DFT-LDA run on Mg2Sc (P63/mmc, no. 194), neutral argon interstitial, 24-atom simulation cell finished: density of states within about 0.4 eV of the Fermi level = 0.966 states/eV per atom
r²SCAN run on ordered NbAs0.5P0.5 (Imm2, no. 44), silicon-on-arsenic substitution, 1/9 substitution finished: density of states within about 0.4 eV of the Fermi level = 0.284 states/eV per atom
r²SCAN run on Ba2ZrTiO6 (P4/mmm, no. 123) finished: formation energy = -3.54 eV per atom
GGA-PBEsol run on LaVN2F2 (Imma, no. 74), (110) slab, d_slab = 8.0 Å finished: mean distance to the nearest neighbour = 1.872 Å, distance between the film's outermost nuclei = 7.481 Å, shortest distance between two atoms = 1.638 Å
SevenNet-0 (machine-learned potential) run on InGaAl2P4 (P3m1, no. 156) finished: formation energy = -0.46 eV per atom
r²SCAN run on ScInGa2Al4P8 (Pm, no. 6) finished: formation energy = -0.66 eV per atom
GGA-PBEsol run on Li3GaAlInO6 (Cm, no. 8) finished: formation energy = -2.20 eV per atom
r²SCAN run on InSb, (110) slab, d_slab = 13.8 Å finished: ionization energy = 4.72 eV; vs measured: ionisation energy 4.77 eV (single crystal, (110) face, 300 K, p-type, 5e14 cm-3, photoelectric emission)